[DFT-PBEsol] In2GaAlO6 in R3, No. 146, +3% biaxial strain in (0001), no Poisson relaxation: computed direct gap Eg,dir = 1.894 eV
[RPBE] MgGeN2 in P3m1, No. 156, biaxial ε∥ = +3%, (0001) plane: ΔE vs. the undeformed cell = 17.62 meV atom⁻¹, avg. in-plane stress (+ = tension) = 6.807 GPa
[PBE+D3(BJ)] In2AlP3 in I-4m2, No. 119: formation energy from the elements = -0.30 eV/atom
[DFT-PBE] Y2PdInSn4 in P4/mmm, No. 123: cell volume per atom = 24.1 A^3/atom
[rigid-ion Morse (force field)] cubic perovskite SrTiO3, biaxial ε∥ = -1%, (111) plane: ΔE vs. the undeformed cell = 2.928 meV atom⁻¹, avg. in-plane stress (+ = tension) = -3.955 GPa
[DFT-PBE] CSi3 in Pmn21, No. 31: D_calc = 2.678 g cm⁻³, mean nearest-neighbour (NN) spacing = 1.935 Å, a-axis length = 3.396 Å, b lattice parameter = 5.793 Å, unit-cell parameter c = 6.067 Å, ⟨dNN⟩ (C site, 4-fold coordination) = 1.952 Å
[PBEsol0] anti-La2O3-type Mg3Sb2, +1.6% [0001] uniaxial strain: computed direct gap Eg,dir = 2.413 eV
[DFT-r2SCAN] Sn2PbSi5 in P-42m, No. 111 (remark: doubtful: differences from other cells or methods may come from unequal k-meshes, smearings or other settings): C44 = 54.41 GPa